With r²SCAN+rVV10, we obtain for CaLaTe2 in P4/mmm a Ca 3d projected DOS at the Fermi level (states/eV per Ca atom) of 0.27, a La 5d projected DOS at the Fermi level (states/eV per La atom) of 0.84, a La 4f projected DOS at the Fermi level (states/eV per La atom) of 0.18, a Te 5s projected DOS at the Fermi level (states/eV per Te atom) of 0.002 and a Te 5p projected DOS at the Fermi level (states/eV per Te atom) of 0.042.
Calculations on MnInZrTe3 in Cmcm with r²SCAN+rVV10 yield a Mn 3d projected DOS at the Fermi level (states/eV per Mn atom) of 0.42, an In 5s projected DOS at the Fermi level (states/eV per In atom) of 0.028, an In 5p projected DOS at the Fermi level (states/eV per In atom) of 0.16, a Zr 4d projected DOS at the Fermi level (states/eV per Zr atom) of 1.33, a Te 5s projected DOS at the Fermi level (states/eV per Te atom) of 0.006 and a Te 5p projected DOS at the Fermi level (states/eV per Te atom) of 0.084.
With r2SCAN, we obtain for Ti2PdCu3Al2 in P-4m2 a Ti 3d projected DOS at the Fermi level (states/eV per Ti atom) of 0.71, a Pd 4d projected DOS at the Fermi level (states/eV per Pd atom) of 0.14, a Cu 3d projected DOS at the Fermi level (states/eV per Cu atom) of 0.069 and an Al 3p projected DOS at the Fermi level (states/eV per Al atom) of 0.17.
Calculations on Nd2Sb in I4/mmm with r²SCAN+rVV10 yield a Nd 5d projected DOS at the Fermi level (states/eV per Nd atom) of 1.14, a Sb 5s projected DOS at the Fermi level (states/eV per Sb atom) of 0.007 and a Sb 5p projected DOS at the Fermi level (states/eV per Sb atom) of 0.083.
Calculations on Sc3BSb in Pm-3m with r2SCAN yield a Sc 3d projected DOS at the Fermi level (states/eV per Sc atom) of 0.77, a B 2p projected DOS at the Fermi level (states/eV per B atom) of 0.049, a Sb 5s projected DOS at the Fermi level (states/eV per Sb atom) of 0.002 and a Sb 5p projected DOS at the Fermi level (states/eV per Sb atom) of 0.014.
Calculations on Mg8In2Ga in Immm with r2SCAN yield an In 5s projected DOS at the Fermi level (states/eV per In atom) of 0.046, an In 5p projected DOS at the Fermi level (states/eV per In atom) of 0.43, a Ga 4s projected DOS at the Fermi level (states/eV per Ga atom) of 0.048 and a Ga 4p projected DOS at the Fermi level (states/eV per Ga atom) of 0.39.
Calculations on GaCr3N2 in Cmcm with r2SCAN yield a Ga 4s projected DOS at the Fermi level (states/eV per Ga atom) of 0.023, a Ga 4p projected DOS at the Fermi level (states/eV per Ga atom) of 0.16, a Cr 3d projected DOS at the Fermi level (states/eV per Cr atom) of 0.54 and a N 2p projected DOS at the Fermi level (states/eV per N atom) of 0.059.
Calculations on Sr2GaSnBi in Pmmn with r²SCAN+rVV10 yield a Bi 6p projected DOS at the Fermi level (states/eV per Bi atom) of 0.25.
With r2SCAN, we obtain for Co4Pt in I4/m a Co 3d projected DOS at the Fermi level (states/eV per Co atom) of 0.93 and a Pt 5d projected DOS at the Fermi level (states/eV per Pt atom) of 0.38.
Calculations on LaAl in Pbcm with r2SCAN yield a La 5d projected DOS at the Fermi level (states/eV per La atom) of 0.37, a La 4f projected DOS at the Fermi level (states/eV per La atom) of 0.045 and an Al 3p projected DOS at the Fermi level (states/eV per Al atom) of 0.13.
Calculations on Ti2Ni3Zn2 in R-3m with r2SCAN yield a Ti 3d projected DOS at the Fermi level (states/eV per Ti atom) of 0.78, a Ni 3d projected DOS at the Fermi level (states/eV per Ni atom) of 0.35 and a Zn 3d projected DOS at the Fermi level (states/eV per Zn atom) of 0.006.
Calculations on RhO in P42/mmc with r2SCAN yield a Rh 4d projected DOS at the Fermi level (states/eV per Rh atom) of 0.92 and an O 2p projected DOS at the Fermi level (states/eV per O atom) of 0.21.
Calculations on GeV4Se8 in Imm2 with r2SCAN yield a Ge 4s projected DOS at the Fermi level (states/eV per Ge atom) of 0.10, a Ge 4p projected DOS at the Fermi level (states/eV per Ge atom) of 0.084, a V 3d projected DOS at the Fermi level (states/eV per V atom) of 1.00 and a Se 4p projected DOS at the Fermi level (states/eV per Se atom) of 0.098.
Calculations on La2MnAuC in P4/mmm with r2SCAN yield a La 5d projected DOS at the Fermi level (states/eV per La atom) of 0.87, a La 4f projected DOS at the Fermi level (states/eV per La atom) of 0.079, a Mn 3d projected DOS at the Fermi level (states/eV per Mn atom) of 0.43, an Au 5d projected DOS at the Fermi level (states/eV per Au atom) of 0.11 and a C 2p projected DOS at the Fermi level (states/eV per C atom) of 0.077.
With r2SCAN, we obtain for Li2ZnGe in P63/mmc a Zn 3d projected DOS at the Fermi level (states/eV per Zn atom) of 0.007, a Ge 4s projected DOS at the Fermi level (states/eV per Ge atom) of 0.002 and a Ge 4p projected DOS at the Fermi level (states/eV per Ge atom) of 0.19.
With r²SCAN+rVV10, we obtain for Sr3La3ScSe8 in R-3m a Sr 4d projected DOS at the Fermi level (states/eV per Sr atom) of 0.32, a La 5d projected DOS at the Fermi level (states/eV per La atom) of 0.86, a La 4f projected DOS at the Fermi level (states/eV per La atom) of 0.10, a Sc 3d projected DOS at the Fermi level (states/eV per Sc atom) of 0.58 and a Se 4p projected DOS at the Fermi level (states/eV per Se atom) of 0.042.